Simulation summary

With r2SCAN on HSE06 geometries, we obtain for the La_Al-Vac_O associate in sapphire (alumina) (charge +1, spin 1/2, about C1 symmetry, nucleus: Al with 5 O at 1.74 to 1.98 Å, 3.86 Å from the atom with the most spin) an aluminum-27 nuclear quadrupole coupling eQV_zz/h of 6.14 MHz and a spin density integrated over the atom's Voronoi cell of 0.062 electrons.